Calculations on Hhfac adsorbed on Ir(100) (Hhfac: hexafluoroacetylacetone (enol)) with r2SCAN+rVV10//rev-vdW-DF2 (remark: the same calculation in rev-vdW-DF2 missed its lab check on binding energies) yield an adsorption Gibbs free energy ΔG_ads(T, p) at T = 200 °C and p = 10 Pa, harmonic approximation of -1.55 eV, an adsorption Gibbs free energy ΔG_ads(T, p) at T = 300 °C and p = 10 Pa, harmonic approximation of -1.23 eV and an adsorption Gibbs free energy ΔG_ads(T, p) at T = 400 °C and p = 10 Pa, harmonic approximation of -0.91 eV.
Calculations on the reaction O-SiH(NMe2)2* + H2O → O-SiH(NMe2)(OH)* + HNMe2 (co-reactant's ligand exchange; following O-H* + SiH(NMe2)3 → O-SiH(NMe2)2* + HNMe2; the grafted Si is bonded to one O of the surface) on amorphous InGaZnO4 with 6.9 OH per nm² (1.16 nm² cell) with rev-vdW-DF2//r2SCAN+rVV10 (remark: r2SCAN+rVV10 missed its lab check on barriers; a higher saddle may lie on the way; one patch of a glass that a learned potential made) yield an intrinsic activation energy (adsorbed state to transition state) of 0.71 eV, an energy of the transition state with respect to the infinitely separated reactants of -0.01 eV, a backward activation energy from the adsorbed product complex of 1.42 eV and an overall energy barrier including desorption (largest rise from any state to a subsequent one) of 1.01 eV.
Calculations on a complex of Ge at the Si position and Ga at the Si position in low quartz (silica) (charge +1, spin 1, about C1 symmetry, nucleus: Ge with 4 O at 1.70 to 1.83 Å, part of the defect, 1.83 Å from the atom with the most spin) with r2SCAN on HSE06 geometries (remark: the isotropic part lacks core polarization) yield an isotropic hyperfine coupling A_iso of the ⁷³Ge nucleus of 7.55 MHz and an anisotropic ⁷³Ge hyperfine coupling constant b (A∥ = a + 2b) of 0.21 MHz.
Calculations on Al on the W site at the coincidence interface between tetragonal WSi2(110) and Ta-terminated TaN(0001) in the WC structure (0.71 nm² of interface per solute atom, surface cell ratio 4:9, relative rotation 0.2°, residual TaN strain 3.1% / 2.3%) with r2SCAN (remark: not checked against measurements; an idealized interface, with no sites tried inside the TaN; the host has moments that may be an artifact; the conductor would break within itself first) yield a free-surface segregation energy E_seg^FS (solute on the TaN fracture surface, referenced to a substitutional site in bulk WSi2, negative if bound) of -2.93 eV.
Calculations on a complex of Ge at the Y position and Ca at the Y position in cubic yttrium oxide (most stable geometry for each charge state) with DD-r2SCAN (remark: its two charges lie on unlike sites or axes; not checked against measurements) yield a (+/0) level relative to the valence band maximum of 1.73 eV, a pressure coefficient of ε(+1/0) − EV of -9 meV/GPa and a pressure coefficient of the energy separation from the (+1/0) level up to the CBM of 39 meV/GPa.
Calculations on Ti at the B position in cubic boron arsenide (q = -1, spin moment 2 μB, Ti relaxed off-site into an interstitial-vacancy-like configuration, defect density 1e20 cm⁻³, without phonon-carrier scattering) with r2SCAN + T-matrix and Boltzmann transport (remark: this method missed its lab check on dopants that give free carriers; leaves out scattering by the defect's spin or reorientation) yield an average phonon-defect scattering rate at 1.5 THz of 1.1 ns⁻¹, an average phonon-defect scattering rate at 2 THz of 4.7 ns⁻¹, an average phonon-defect scattering rate at 3 THz of 110 ns⁻¹, an average phonon-defect scattering rate at 4 THz of 110 ns⁻¹, an average phonon-defect scattering rate at 6 THz of 150 ns⁻¹ and an average phonon-defect scattering rate at 8 THz of 120 ns⁻¹.
Calculations on the reaction Ga* + 3 F* + 2 CO(g) → Ga vacancy + GaF3(CO)2(g) at a top Ga atom (originally bonded to 5 F) on GaF3(01-12) (5-fold-coordinated site) (2.01 nm² supercell) with rev-vdW-DF2//r2SCAN+rVV10 (remark: not checked against measurements) yield an overall energy of reaction per atom etched of 2.94 eV.
With PBEsol, we obtain for N diffusion along the Σ11 (113)[1-10] symmetric tilt grain boundary in bcc Mo (remark: the same calculation in r2SCAN missed its lab check) an Arrhenius activation energy for diffusion along [1-10], including any point-defect formation term of 1.30 eV, an Arrhenius activation energy for diffusion along [33-2], including any point-defect formation term of 3.32 eV, an activation energy in the easiest direction minus the bulk value of 0.51 eV and an activation energy in the easiest direction minus the bulk value, plus the segregation energy of -1.98 eV.
Calculations on Pt at the Bi position in rhombohedral bismuth selenide [#166] with r2SCAN+rVV10 yield a net atomic charge of Pt from Bader analysis, defect charge state +1 of 0.25 e and a net atomic charge of Pt from Bader analysis, defect charge state -1 of 0.06 e.
With HSE06 ΔSCF on r2SCAN geometries, we obtain for a complex of Zn at the In position and Mg at the In position in cubic indium oxide (charge 0, on the In site with 6 O at 2.13 to 2.23 Å, atom: Zn with 5 O at 1.99 to 2.20 Å, part of the defect) (remark: such values missed their lab check, which had only other elements) a Zn 2p binding energy minus that of zinc substituting for indium in charge state -1 of 0.42 eV.
Calculations on a Pt interstitial defect in diamond cubic silicon (M_tot = 1 μ_B at q = +1, M_tot = 0 μ_B at q = 0) with HSE06 (remark: from an extrapolated curve; such values missed their lab check) yield an E(q = +1, Req of q = 0) − E(q = +1, Req of q = +1) of 0.10 eV and a mean number of phonons emitted (Huang–Rhys factor) on relaxing in charge state +1 from the charge 0 geometry of 3.8.
With optB86b-vdW on r2SCAN geometries, we obtain for Cd at the Mo position in Mo3Si (trimolybdenum silicide) [#223] (remark: not checked against measurements) a Cd impurity formation energy, referenced to bulk Cd and bulk Mo of 3.30 eV.
Calculations on the reaction O-H* + Al(iBu)3 → O-Al(iBu)2* + isobutane (first ligand exchange) on α-Al2O3(0001) hydroxylated to 15.3 bridging OH/nm² (cell area 1.37 nm²) with r2SCAN+rVV10 (remark: charges from the smooth valence density) yield a q_Bader(reacting H) at the TS of 0.54 e, a q_Bader(reacting Al) at the TS of 2.35 e and a q_Bader(reacting C) at the TS of -0.47 e.
With rev-vdW-DF2, we obtain for Hf(CpH)CpCl adsorbed on Hf/N-terminated HfN(100) (remark: this method missed its lab check) an E_f (vs. Hf(s), CH4(g), HCl(g), H2(g)) of 6.55 eV.
Calculations on a complex of Fe at the Ga position and As at the N position in wurtzite gallium nitride (net charge +2, electron spin 5/2, roughly Cs local symmetry) with PBEsol on HSE06 geometries (remark: a state with opposed spins is lower; not HSE06's ground state; not a gapped ground state in this method) yield a net spin magnetization summed over all As sites of 0.17 electrons, a net spin magnetization summed over all Fe sites of 3.15 electrons, a net spin magnetization summed over all Ga sites of 0.23 electrons and a net spin magnetization summed over all N sites of 1.45 electrons.
Calculations on the intermediate in the aqueous cleavage of the Si-O bond of Si(OH)3-OSi(NH2)3 (a cluster model of silicon oxynitride) by HF2⁻ (3 further explicit waters, etchant at 1 mol/L, associative path; at this point: adduct) with ωB97M-V/SMD//B3LYP-D4 yield a Si-O Wiberg bond order (bond to the leaving group) of 0.64, a central Si atomic charge (IAO) of 1.90 e, an IAO atomic charge on the departing O atom of -1.01 e and a new-bond Si–F Wiberg index of 0.44.
With r2SCAN, we obtain for an O atom (bonded to 3 Ga; 2.99 Å from the defect) at an O vacancy (charge 0; the missing O was bonded to 1 In and 2 Ga; nearest metals Ga at 1.3 Å, Ga at 1.4 Å, In at 2.6 Å, Ga at 3.3 Å and In at 3.7 Å) in indium gallium oxide (amorphous, 1 In per 5 Ga) (remark: such values missed their lab check; a learned potential made the glass) an electric quadrupole coupling constant C_Q of the O-17 nucleus of 4.86 MHz and an asymmetry parameter of the nuclear quadrupole interaction of 0.39.
With RPBE//rev-vdW-DF2, we obtain for the reaction Co(iPr-amd)2* → Co(CH3CH(CH3)NC(CH2)NCH(CH3)CH3)(iPr-amd)* + H* on Si-terminated CoSi2(111) precovered with 2.0 N(CH3)2 per nm² (1.49 nm² cell, iPr-amd: N,N'-diisopropylacetamidinate) (remark: may be bound too weakly, as this method favours another spin) a transition-state energy referenced to the vapour-phase reactant of 3.03 eV.
With PBEsol on rescaled r2SCAN geometries, we obtain for a freestanding [110]-oriented nanowire, 0.8 nm in diameter, of OsAl [#221] (modeled as a periodic Al8Os8 cell of 16 atoms) (remark: this method missed its lab check on elements' work functions; partly reconstructed from the ideal cut) a Φ of 4.33 eV.
With r2SCAN-D4//ωB97X-D3(BJ), we obtain for the reactant-side complex (gas-phase protolysis, SiCl(OH)3 + H2O → Si(OH)4 + HCl) (singlet state) (remark: not checked against measurements) a relative enthalpy ΔH at 298 K (isolated reactants taken as zero) of -30.3 kJ/mol.
Calculations on the reaction Rh(Me-amd)(CO)2* → Rh(Me-amd)(CO)* + CO* on Rh(111) precovered with 23.5 B per nm² (1.57 nm² cell, Me-amd: N,N'-dimethylacetamidinate) with rev-vdW-DF2 (remark: the layer has a lower arrangement that the search missed; the surface itself rearranges; the search may have missed a lower arrangement of the layer) yield a transition-state Rh–C bond length for the bond being broken of 3.06 angstrom, a ν‡ (magnitude of the imaginary frequency, fixed slab) of 52 cm^-1, a net charge on the adsorbate at the saddle point (Bader partitioning) of -1.93 e and a ZPE difference between transition state and initial state of -0.10 eV.
With HSE06 on r2SCAN geometries, we obtain for an In atom (bonded to 6 O at 2.13 to 2.29 Å) in indium zinc oxide (amorphous, 1 In per 1 Zn) (defect-free, melt-quenched sample 5) (remark: such values missed their lab check, which had only other elements; a learned potential made the glass; the sign means little, as η is near 1) an indium-115 quadrupolar coupling C_Q of 179 MHz.
With rev-vdW-DF2, we obtain for an ordered monolayer of the phosphonic acid C10H6F17O3P (R-PO(OH)2 → RPO3H* + ½ H2, R = 1H,1H,2H,2H-perfluorodecyl) on unfunctionalized NiAl(110) (3.46 molecules per square nanometre, with 2 in the computational cell) (remark: this kind of calculation missed its lab check) a coating thickness t (highest atom of the surface before coating to highest atom of the monolayer, H ignored) of 15.1 angstrom.
Calculations on the aqueous Si(OH)3-CH2Si(OH)3 + H3O⁺ acid hydrolysis reaction (Si–C cleavage, cluster model of SiC or SiCO) (3 additional explicit water molecules, 1 M etchant, dissociative pathway) with LC-ωPBE-D3(BJ)/SMD//B3LYP-D4 (remark: this method missed its lab check; the change with temperature is unreliable; probably too high, as the hydronium must stay beside the bond) yield a decadic logarithm of the Eyring–Polanyi rate per bond in s⁻¹ at 80 °C with etchant at 1 mol dm⁻³ of -13.4 and a decadic logarithm of the Eyring–Polanyi rate per bond in s⁻¹ at 160 °C with etchant at 1 mol dm⁻³ of -10.5.
Calculations on an O atom (neighbours Ga at 1.86 Å (which has 5 O), Ga at 1.91 Å (5 O), Zn at 2.03 Å (4 O); 2.8 Å from the defect) at an O vacancy holding one H (charge +1; as H on metal; the missing O was bonded to 1 In, 1 Ga and 1 Zn; nearest metals In at 1.7 Å, Zn at 2.1 Å, Ga at 2.4 Å, In at 3.2 Å and In at 3.4 Å) in amorphous oxide with a metal composition of In:Ga:Zn = 2:3:1 with LAK on r2SCAN geometries (remark: such values missed their lab check; a learned potential made the glass; includes a lasting rearrangement of the glass) yield an electric quadrupole coupling constant C_Q of the O-17 nucleus of 6.30 MHz and an asymmetry parameter of the nuclear quadrupole interaction of 0.33.
Calculations on Y on Zr's site in monoclinic ZrO2 [P21/c] (charge 0, spin 1/2, about C1 symmetry, nucleus: O with 3 Zr at 2.05 to 2.16 Å, 2.7 Å from the atom with the most spin) with DD-PBE0 on HSE06 geometries (remark: a lower, rearranged state exists) yield a ¹⁷O A_iso of -2.58 MHz, a ¹⁷O anisotropic HFCC A_aniso (A∥ = A_iso + 2A_aniso) of -5.09 MHz, a ¹⁷O quadrupolar coupling constant CQ of -0.48 MHz and a Voronoi atomic spin population ρ of 0.028 electrons.
With r2SCAN, we obtain for the 12 O atoms (those within 4 Å of the defect) at an O vacancy (charge 0; the missing O was bonded to 3 Ga and 1 Zn; nearest metals Ga at 1.4 Å, Ga at 1.8 Å, Zn at 2.6 Å, Ga at 2.8 Å and Ga at 3.5 Å) in amorphous Ga-Zn oxide (Ga:Zn = 5:1) (remark: not checked against measurements; a learned potential made the glass; includes a lasting rearrangement of the glass) an average initial-state O 1s core-level binding energy shift relative to the same atoms in the defect-free structure of -0.08 eV.
With r2SCAN+rVV10, we obtain for polar orthorhombic (Pca21) Hf0.5Zr0.5O2 with Ti on 12.5% of the cation sites ((111) film at 0% biaxial strain, one quasi-random Hf14Zr14Ti4O64 cell, uniform polarization reversal with oxygen crossing the cation planes, through Pbcm) a V‡ per cation site of 32.37 Å³ and a computed bandgap (at the transition state) of 3.4 eV.
Calculations on an O atom (bonded to 3 Ga; 3.61 Å from the defect) at interstitial H (charge +1; as a hydroxyl; nearest metals Ga at 2.4 Å, Ga at 2.4 Å, Ga at 2.7 Å, In at 3.1 Å and Ga at 3.1 Å) in amorphous oxide with a metal composition of In:Ga:Zn = 1:4:1 with r2SCAN (remark: such values missed their lab check; a learned potential made the glass; the sign means little, as η is near 1) yield an electric quadrupole coupling constant C_Q of the O-17 nucleus of 3.33 MHz and an asymmetry parameter of the nuclear quadrupole interaction of 0.96.
Calculations on Hf0.5Zr0.5O2:(Sc,F) in the polar Pca2₁ phase, 3.12% cation-site Sc and 1.56% anion-site F (fully relaxed, single Zr16Hf15ScO63F SQS) with r2SCAN+rVV10 (remark: not checked against measurements) yield a cell parameter a of 5.249 angstrom, a lattice constant b of 5.040 angstrom and a unit-cell edge c of 5.066 angstrom.
Calculations on S_O near the amorphous HfO2/WS2 monolayer heterointerface (site in the amorphous HfO2 film, 3.0 Å off interface 1, CN = 3 (Hf)) with TASK (remark: one site in one model; shallow levels aren't counted; includes a wider rearrangement of the stack; a more oxidized form may be more stable) yield a lowest-energy charge state when the Fermi level lies at the monolayer WS2 valence-band edge of 4 e and an equilibrium charge state (EF at the 1L-WS2 CBM) of 0.00 e.
With DD-RSH-CAM, we obtain for a Zn interstitial defect in rock-salt lead selenide (remark: a further charge may be stable; a lower state may be missing; this method missed its lab check) a most positive thermodynamically stable charge state of 2 e and a lowest stable charge state q of 0.00 e.